Simulation summary

LDA gives the (001) PdAsS surface (space group P213) (11.8 Å film) an ionisation energy of 5.28 eV.
PBEsol+D3 predicts that the (010) LaPbO2Cl surface (space group P21/m) (8.2 Å film) has an ionisation energy of 4.77 eV.
HSE12 predicts that the (11-20) ZnHfN2 surface (space group P3m1) (8.1 Å film) has an ionisation energy of 5.06 eV.
PBEsol gives the (010) K2BC3N3 surface (space group Fdd2) (10.0 Å film) an ionisation energy of 3.88 eV.